Computed values

compound	case	theory	remark	C_Q (e²qQ/h) of ⁷¹Ga [MHz]	asymmetry ηQ of the quadrupole coupling tensor
amorphous InGaZnO4 with a low mass density of 5.53 g cm⁻³	Ga atom (bonded to 4 O at 1.83 to 1.96 Å), quenched structure 8, no defects	r2SCAN	such values missed their lab check; a learned potential made the glass	22.2	0.77